Simulation summary

## free-standing (101) slab of polar orthorhombic (Pca21) ZrO2 with 8 cation layers, P_s along c, 2 × (F⁻ adsorbed on the + face, F replacing O on the − face) per cell of area 37 Å²
r2SCAN+rVV10 results
remark: not checked against measurements
mean QTAIM charge of the cations in cation plane 7 from the surface at the positive end of the polarization: 2.68 e
mean QTAIM charge of the cations in cation plane 8 from the surface at the positive end of the polarization: 2.64 e

## a free-standing (011) film of 8 cation layers cut from polar orthorhombic (Pca21) Hf0.5Zr0.5O2, polar axis c, Hf and Zr in alternate planes, with 5 H2O taken up on each face per 37 Å² cell
r2SCAN+rVV10 results
remark: not checked against measurements
mean QTAIM charge of the cations in cation plane 7 from the surface at the positive end of the polarization: 2.67 e
mean QTAIM charge of the cations in cation plane 8 from the surface at the positive end of the polarization: 2.69 e

## a free-standing (110) film of 16 cation layers cut from polar orthorhombic (Pca21) HfO2, polar axis c, bare
r2SCAN+rVV10 results
remark: not checked against measurements
mean Bader charge of the cations in cation layer 7, counted inward from the surface and averaged over the two faces: 2.66 e
mean Bader charge of the cations in cation layer 8, counted inward from the surface and averaged over the two faces: 2.66 e